| formula | symmetry | case | method | remark | result |
|---|---|---|---|---|---|
| ordered Hf0.75Ti0.25Zr2N | C2/m | - | optB88-vdW | - | density of states within about 0.4 eV of the Fermi energy 0.662 states/eV per atom |
| Ba3LaAg4 | P4/mmm | - | r²SCAN | - | density of states within about 0.4 eV of the Fermi energy 0.825 states/eV per atom |
| Mo8WTa3 | P1 | vanadium-for-Mo substitution (site 1 of 8), substitution level 1/16 | GAM | - | density of states within about 0.4 eV of the Fermi energy 0.512 states/eV per atom |
| Pd6Ga8Al | R-3 | neutral Pd vacancy, 30-atom cell | PBEsol | - | density of states within about 0.4 eV of the Fermi energy 0.280 states/eV per atom |
| TiAl3-type Pd3In | I4/mmm | Re substituting for In, 1 in 8 | r²SCAN | - | density of states within about 0.4 eV of the Fermi energy 0.532 states/eV per atom |
| CrHfSi | Pnma | - | HISS | - | density of states within about 0.4 eV of the Fermi energy 0.234 states/eV per atom |
| Ru2LaBaGe2 | P4mm | Pt_Ru defect, substitution level 1/8 | SOGGA | - | density of states within about 0.4 eV of the Fermi energy 0.664 states/eV per atom |
| La2Nb2O5S2 | I4/mmm | - | r²SCAN | - | density of states within about 0.4 eV of the Fermi energy 0.371 states/eV per atom |
| YAgIn5 | P4/mmm | Cd substituting for Ag, 1 in 4 | HSE06 | - | density of states within about 0.4 eV of the Fermi energy 0.342 states/eV per atom |
| infinite-layer CuSrO2 | P4/mmm | - | PBEsol | - | density of states within about 0.4 eV of the Fermi energy 0.208 states/eV per atom |
| Sn3Si4 | C2/m | Sn_i (q = 0) defect, 42 atoms/cell | mTASK | doubtful: the cell, or its vacuum, may be too small for this result | density of states within about 0.4 eV of the Fermi energy 0.095 states/eV per atom |
| AlNbHf2 | P4/mmm | - | r²SCAN | - | density of states within about 0.4 eV of the Fermi energy 0.974 states/eV per atom |
| RhTaP | Pnma | As_P defect, substitution level 1/8 | r²SCAN+SOC | - | density of states within about 0.4 eV of the Fermi energy 0.510 states/eV per atom |
| InGa5N5As | Cm | neutral N vacancy (site 4 of 5), 36-atom cell | LDA | - | density of states within about 0.4 eV of the Fermi energy 0.115 states/eV per atom |
| Cu5Si | Cm | V_Cu (q = 0) defect (site 1 of 5), 36 atoms/cell | HISS | - | density of states within about 0.4 eV of the Fermi energy 0.214 states/eV per atom |
| Hf5Si3 | P63/mcm | Zr_Hf defect (15-fold site), 5% Zr-doped | HSE06 | - | density of states within about 0.4 eV of the Fermi energy 0.360 states/eV per atom |
| SnSc5Se4 | I4/m | - | WC | - | density of states within about 0.4 eV of the Fermi energy 0.538 states/eV per atom |
| In3S4 | I41/amd | Al_In defect (4-fold site), substitution level 1/12 | PBEsol | - | density of states within about 0.4 eV of the Fermi energy 0.253 states/eV per atom |
| β-W | - | - | LAK | - | density of states within about 0.4 eV of the Fermi energy 0.339 states/eV per atom |
| tetragonal YC2 | I4/mmm | S substituting for C, 6.25% S | HISS | - | density of states within about 0.4 eV of the Fermi energy 0.190 states/eV per atom |
| CaIr2Ge2 | I4/mmm | Pt substituting for Ir, 1 in 10 | TM | - | density of states within about 0.4 eV of the Fermi energy 0.305 states/eV per atom |
| Ti4RuNi3 | P4/mmm | Pt substituting for Ni (site 2 of 3), 1 in 12 | HSE06 | - | density of states within about 0.4 eV of the Fermi energy 0.833 states/eV per atom |
| orthorhombic CuLa2O4 | - | P_O defect (6-fold site), substitution level 1/16 | r²SCAN | - | density of states within about 0.4 eV of the Fermi energy 0.130 states/eV per atom |
| Zn4Cu2La | I4/mmm | - | HSE06 | - | density of states within about 0.4 eV of the Fermi energy 0.268 states/eV per atom |
| PdRhV6 | Pm-3 | C_i (q = 0) defect, 32 atoms/cell | HSE06 | - | density of states within about 0.4 eV of the Fermi energy 0.741 states/eV per atom |
| WAs2 | C2/m | W_i (q = 0) defect, 36 atoms/cell | r²SCAN | - | density of states within about 0.4 eV of the Fermi energy 0.392 states/eV per atom |
| Mg3YZn3 | P63/m | - | r²SCAN+D3(BJ)-ATM | - | density of states within about 0.4 eV of the Fermi energy 0.356 states/eV per atom |
| AgNi4Zr | F-43m | Ag_Ni (q = 0) defect, 24 atoms/cell | PBEsol | - | density of states within about 0.4 eV of the Fermi energy 0.691 states/eV per atom |
| RuCo2Ni | Pmm2 | Mn substituting for Co (next to 6 Co, 2 Ni and 4 Ru), 1 in 16 | PBEsol | doubtful | density of states within about 0.4 eV of the Fermi energy 1.267 states/eV per atom; spin polarisation near the Fermi level -11.00 %; net μ_spin per cell 24.23 μB; highest spin moment of any atom 1.983 μB |
| Ti6Ru7Al16 | Fm-3m | - | MGGAC | - | density of states within about 0.4 eV of the Fermi energy 0.683 states/eV per atom |
| Cr3Ir | Pm-3n | - | r²SCAN+SOC | - | density of states within about 0.4 eV of the Fermi energy 1.293 states/eV per atom |
| Al4CuNi2Ir | Pmm2 | V_Ni (q = 0) defect (site 2 of 4), 32 atoms/cell | PBEsol | - | density of states within about 0.4 eV of the Fermi energy 0.322 states/eV per atom |